{"formula": "amorphous multicomponent oxide with In, Ga and Zn cations in a mole ratio of 5:1:6", "case": "H atom (nearest O at 0.972 and 2.65 Å; its O has Zn at 2.05 Å (which has 4 O), In at 2.30 Å (5 O), In at 2.33 Å (5 O)) at an O vacancy holding two H (charge +1; as one H on metal and a hydroxyl; the missing O was bonded to 2 In and 1 Ga; nearest metals Ga at 1.9 Å, In at 2.4 Å, In at 2.5 Å, Zn at 3.2 Å and Zn at 3.7 Å)", "xc": "LAK on r2SCAN geometries", "remark": "a learned potential made the glass; this form is never the stable one in HSE06", "atomic s spin population ρ_s in the PAW sphere [electrons]": -0.005}
{"formula": "amorphous In-Ga-Zn oxide (In:Ga:Zn = 1:4:1)", "case": "In atom (neighbours O at 2.14, 2.15, 2.17, 2.19, 2.22 and 2.39 Å; nearest metal Ga at 3.04 Å; 4.05 Å from the defect) at an O vacancy holding two H (charge +1; as H2; the missing O was bonded to 1 In and 2 Ga; nearest metals Ga at 2.1 Å, In at 2.5 Å, Ga at 2.6 Å, Ga at 2.9 Å and Ga at 3.4 Å)", "xc": "LAK on r2SCAN geometries", "remark": "a learned potential made the glass; this form is never the stable one in HSE06", "atomic s spin population ρ_s in the PAW sphere [electrons]": 0.002, "p component of the local spin magnetization in the PAW sphere [electrons]": -0.001, "d-orbital spin population in the atom's PAW sphere [electrons]": 0.000}
{"formula": "amorphous ternary oxide containing indium and gallium in a mole ratio of 1 to 5", "case": "In atom (neighbours O at 2.09, 2.15, 2.33 and 2.44 Å; nearest metal Ga at 2.85 Å; 3.11 Å from the defect) with the most spin in its sphere at an O vacancy holding one H (charge 0; as H on metal; the missing O was bonded to 3 Ga; nearest metals Ga at 1.7 Å, Ga at 1.9 Å, Ga at 2.2 Å, In at 3.1 Å and Ga at 3.4 Å)", "xc": "DFT-r2SCAN", "remark": "a learned potential made the glass; this form is never the stable one in HSE06", "atomic s spin population ρ_s in the PAW sphere [electrons]": 0.199, "p component of the local spin magnetization in the PAW sphere [electrons]": 0.071, "d-orbital spin population in the atom's PAW sphere [electrons]": 0.001}
{"formula": "amorphous Ga-Zn oxide (Ga:Zn = 5:1)", "case": "O atom (neighbours Ga at 1.85 Å (which has 3 O), Ga at 1.91 Å (5 O), Zn at 1.95 Å (4 O); 2.86 Å from the defect) at an O vacancy (charge +1; the missing O was bonded to 3 Ga; nearest metals Ga at 1.7 Å, Ga at 1.8 Å, Ga at 2.3 Å, Ga at 3.4 Å and Ga at 3.4 Å)", "xc": "HSE06 on r2SCAN geometries", "remark": "a learned potential made the glass; this form is never the stable one in HSE06", "atomic s spin population ρ_s in the PAW sphere [electrons]": 0.007, "p component of the local spin magnetization in the PAW sphere [electrons]": 0.067}
{"formula": "amorphous multicomponent oxide with In, Ga and Zn cations in a mole ratio of 3:1:1", "case": "Ga atom (neighbours O at 1.85, 1.87 and 1.88 Å; nearest metal In at 3.25 Å; 1.88 Å from the defect) with the most spin in its sphere at an O vacancy (charge +1; the missing O was bonded to 2 In and 1 Ga; nearest metals Ga at 1.9 Å, In at 2.2 Å, In at 2.6 Å, In at 3.5 Å and In at 3.7 Å)", "xc": "DFT-r2SCAN", "remark": "a learned potential made the glass; it may ionize in a larger cell; this form is never the stable one in HSE06", "atomic s spin population ρ_s in the PAW sphere [electrons]": 0.114, "p component of the local spin magnetization in the PAW sphere [electrons]": 0.077, "d-orbital spin population in the atom's PAW sphere [electrons]": 0.003}
{"formula": "InGaZnO₄ in a low-density amorphous state at 4.75 g/cm³", "case": "In atom (neighbours O at 2.10, 2.11, 2.14, 2.21 and 2.38 Å; nearest metal Zn at 2.75 Å; 5.88 Å from the defect) at an O vacancy holding one H (charge 0; as H on metal; the missing O was bonded to 2 In and 1 Ga; nearest metals Ga at 1.6 Å, In at 2.3 Å, In at 3.2 Å, Ga at 3.3 Å and In at 3.6 Å)", "xc": "DFT-r2SCAN", "remark": "a learned potential made the glass; this form is never the stable one in HSE06", "atomic s spin population ρ_s in the PAW sphere [electrons]": 0.004, "p component of the local spin magnetization in the PAW sphere [electrons]": 0.003, "d-orbital spin population in the atom's PAW sphere [electrons]": 0.001}
{"formula": "amorphous multicomponent oxide with In, Ga and Zn cations in a mole ratio of 4:1:1", "case": "In atom (neighbours O at 2.08, 2.11, 2.12, 2.16 and 2.18 Å; nearest metal In at 3.09 Å; 2.73 Å from the defect) at interstitial H (charge 0; as H on metal; nearest metals Zn at 1.7 Å, In at 2.7 Å, In at 2.7 Å, In at 2.8 Å and In at 3.0 Å)", "xc": "HSE06 on r2SCAN geometries", "remark": "a learned potential made the glass; this form is never the stable one in HSE06", "atomic s spin population ρ_s in the PAW sphere [electrons]": -0.002, "p component of the local spin magnetization in the PAW sphere [electrons]": -0.002, "d-orbital spin population in the atom's PAW sphere [electrons]": 0.000}
{"formula": "amorphous ternary oxide containing gallium and zinc in a mole ratio of 1 to 5", "case": "Zn atom (neighbours O at 1.93, 2.01, 2.14 and 2.18 Å; nearest metal Zn at 2.96 Å; 2.03 Å from the defect) at an O vacancy (charge +1; the missing O was bonded to 4 Zn; nearest metals Zn at 2.0 Å, Zn at 2.0 Å, Zn at 2.1 Å, Zn at 2.2 Å and Zn at 2.8 Å)", "xc": "DFT-r2SCAN", "remark": "a learned potential made the glass; it may ionize in a larger cell; this form is never the stable one in HSE06", "atomic s spin population ρ_s in the PAW sphere [electrons]": 0.004, "p component of the local spin magnetization in the PAW sphere [electrons]": 0.003, "d-orbital spin population in the atom's PAW sphere [electrons]": 0.008}